| compound | system | functional | remark | thermodynamic threshold (T = 0 K) [eV] |
|---|---|---|---|---|
| gas-phase dissociative electron attachment e⁻ + Hnacnac → nacnac + H⁻ | parent molecule: N,N'-dimethyl-2,4-pentanediimine (enamine), nacnac: the neutral radical of the N,N'-dimethyl-2,4-pentanediiminato ligand | B2GP-PLYP-D3(BJ)//ωB97X-D3(BJ) | not checked against measurements; spin-contaminated | 3.45 |
| gas-phase ion-pair formation e⁻ + Ru(MeCp)(dmpd) → Ru(dmpd)⁺ + MeCp⁻ + e⁻ | dmpd: 2,4-dimethylpentadienyl | PBE0-D3(BJ)//ωB97X-D3(BJ) | not checked against measurements | 9.22 |
| gas-phase dissociative electron attachment e⁻ + ScCl2(SMe) → ScCl2⁻ + SMe | - | r2SCAN-D4//ωB97X-D3(BJ) | not checked against measurements | 2.32 |
| the gas-phase dissociative electron attachment e⁻ + SiHMe2 → SiHMe + CH3⁻ | - | ωB97M-V//ωB97X-D3(BJ) | not checked against measurements | 2.58 |